compound & symmetry & method & remark & net spin moment [μ_B/atom] \\
\hline
HfW4C5 & P63/mmc & r²SCAN & - & 0.0 \\
CeSi2O6 & P-31m & r²SCAN & - & 0.0 \\
SrH2 & Fm-3m & r²SCAN & - & 0.0 \\
Ni2SeS & Pmmn & r²SCAN+rVV10 & - & 0.0 \\
Sr3C4Te & Immm & r²SCAN & - & 0.0 \\
In2SiO3 & Cmc21 & r²SCAN+rVV10 & - & 0.0 \\
AgWOF5 & C2/c & r²SCAN & - & 0.0 \\
MnPd2Zn3 & P4/mmm & r²SCAN & - & 0.0 \\
Li3BP2O8 & P-1 & r²SCAN & - & 0.0 \\
AlNbIrTe5 & P21/m & r²SCAN+rVV10 & the magnetic order is undecided & 0.0 \\
YGaTiO5 & Pbam & r²SCAN & - & 0.0 \\
NaLi6La4V8O24 & Pmm2 & r²SCAN & - & 0.0 \\
ZnPtO2 & Pmn21 & r²SCAN & - & 0.0 \\
Cu3Co4O7 & P-3m1 & r²SCAN+U & - & 0.0 \\
BiPtS3 & P-1 & r²SCAN+rVV10 & - & 0.0 \\
RuSi3 & C2/c & r²SCAN & - & 0.0 \\